First-principles data

PBEsol run on Si: silicon with 2 Pd and 1 H added, in charge state +1, structure 0c51c2 finished: energy difference ΔE with respect to the starting configuration = -0.77 eV
PBEsol run on HfO2: polar orthorhombic HfO2 with 1 La, 1 O, 1 Y and 2 H added, and 2 Hf removed, in charge state −2, structure 358611 finished: energy difference ΔE with respect to the starting configuration = -0.61 eV